{"formula": "Si(100)-(2×1):Cl with one Cl per dimer atom", "case": "reaction SiH3Me → SiH2Me* + H* (opening one of the surface's Si-Si bonds; SiH3Me = methylsilane), 1.18 nm² slab cell, gas phase at 10 Pa", "xc": "transition-state theory on rev-vdW-DF2//r²SCAN+rVV10", "remark": "this method missed its lab check on sticking probabilities; a higher saddle may lie on the way; with estimated vibrations", "log10(k/s⁻¹) from the adsorbed state at 250 °C": -8.7}
{"formula": "AlMe2Cl adsorbed on α-cristobalite SiO2(101) with 4.9 NH2 per nm²", "case": "coverage 0.61 per nm², intact", "xc": "RPA+rSE@PBEsol//r²SCAN+rVV10", "remark": "not checked against measurements; counts from the monomer, though the vapour can be largely dimers; the surface is metastable, as it has a lower form", "adsorption energy E_ads (negative = exothermic) [eV]": -1.72}